First-principles data

gas-phase dissociative ionization e⁻ + Hacac → CH3C(CH)OH + CH3CO⁺ + 2 e⁻, parent molecule: acetylacetone (enol) by B2GP-PLYP-D3(BJ)//ωB97X-D3(BJ) (remark: this method's mean absolute error is over its lab check's limit) → 0 K thermochemical threshold energy 11.61 eV
gas-phase reaction Si(CH3)3(OC(CF3)(CHC(CF3)(O))) → Hhfac + Si(CH2)(CH3)2, Hhfac: hexafluoroacetylacetone (enol) by rev-vdW-DF2//ωB97M-V (remark: the same calculation in ωB97M-V missed its lab check on main-group barriers; the saddle lies below the separated products) → ΔH‡_298 (single step) 259.1 kJ mol⁻¹
trigonal CaAl$_{2}$Ge$_{2}$ in P-3m1, trigonal, r2SCAN structure by r2SCAN + SOC + Boltzmann transport with a constant mean free path (remark: the same calculation in r2SCAN missed its lab check; its Fermi surface is small, so slight doping could change this greatly; the mean Hall coefficient's sign depends on the scattering that is assumed; so anisotropic that a polycrystal's value can lie far from the mean) → ordinary Hall effect (OHE) coefficient in a weak a-axis magnetic field at 295 K (negative for electrons) -41.6 ×10⁻¹⁰ m³/C, low-field ordinary R$_{H}$ (295 K, H ∥ c) -83.5 ×10⁻¹⁰ m³/C, 295 K ordinary Hall coeff. (low field, avg. over directions, − for electrons, + for holes) -55.6 ×10⁻¹⁰ m³/C
amorphous mixed oxide of indium, gallium and zinc in the atomic proportions 2:2:1, O atom (bonded to 2 In, 1 Ga and 1 Zn at 1.94 to 2.24 Å) (the 2nd highest in coupling of 3 such), defect-free, quenched sample 1 by LAK on r2SCAN geometries (remark: such values missed their lab check; a learned potential made the glass) → ¹⁷O quadrupole coupling constant (C_Q) 1.75 MHz
single Ir atom on freestanding monolayer 1H-WSe$_{2}$ with a V_W defect by HSE06+rVV10 on r2SCAN+rVV10 geometries (remark: the same calculation in r2SCAN+rVV10 missed its lab check) → adsorption energy at the most stable site, relative to the isolated atom (positive = bound) 10.34 eV, transition-state energy relative to the isolated atom, for passage through the sheet -5.23 eV, ΔE at the most stable site, relative to an adatom on the defect-free sheet -7.84 eV, energy at the through-sheet saddle point with respect to an adatom on the defect-free sheet -2.73 eV
MFM capacitor at 0 V (ferroelectric: Pca21 Hf$_{0.5}$Zr$_{0.5}$O$_{2}$ (111), both electrodes: Pd (111)), 6 cation planes thick, ordered alloy, fcc Pd strained to fit the film, abrupt single-domain model, polarization counted from cubic fluorite by spin-polarized r2SCAN+rVV10 on geometries relaxed without spin (remark: the same calculation in HSE06 missed its lab check) → n-type Schottky barrier with polarisation pointing away from the interface 2.34 eV, conduction-band offset from the electrode Fermi level (P toward the interface) 2.17 eV, p-type Schottky barrier with polarisation pointing away from the interface 2.25 eV, depth of the valence-band maximum below the electrode Fermi level (P toward the interface) 2.43 eV
the aqueous cleavage of the Si-C bond of SiF3-CH3 (a cluster model of a low-k organosilicate) by acid hydrolysis with H3O⁺, 1 further explicit water, etchant at 1 mol/L, associative path by PBE0-D3(BJ)/SMD//B3LYP-D4 (remark: this method missed its lab check; the change with temperature is unreliable; with so few waters the separated reactants lie too high, so the etchant seems too reactive) → log10 of the pseudo-first-order Eyring rate constant per bond in s⁻¹ at 80 °C and 1 mol/L etchant -18.2, log10 of the pseudo-first-order Eyring rate constant per bond in s⁻¹ at 160 °C and 1 mol/L etchant -13.9
hydroxylated monoclinic HfO2(001), with 7.6 bridging OH per nm², reaction O-HfCl3* + H2O → O-HfCl2(OH)* + HCl (co-reactant's ligand exchange; following O-H* + HfCl4 → O-HfCl3* + HCl; the grafted Hf is bonded to two O and one OH of the surface; one surface proton has also moved), 1.06 nm² cell by ωB97M-V//r2SCAN+rVV10 (remark: not checked against measurements) → reactant adsorption energy (negative if bound) -1.19 eV, reaction energy with both reactants and products at infinite separation 0.36 eV, reaction energy for the lowest-energy site found, between separated reactants and separated products -0.09 eV